{"formula": "O vacancy with 2 La in place of 2 Hf beside it near the interface of monoclinic HfO2(001) on amorphous SiO2", "case": "distance to interface 1 = 0.7 Å, in m-HfO2", "xc": "HISS", "remark": "one site in one model; a metastable level in HSE06; the same calculation in HSE06 missed its lab check", "E(+2/+1) − Ev, m-HfO2 [eV]": 1.31, "E(+1/0) − Ev, m-HfO2 [eV]": 0.69}